Q: What does PBEsol+SOC give for ScPt2Ag (P4/mmm)?
A: The atomic volume is 16.4 Å3/atom.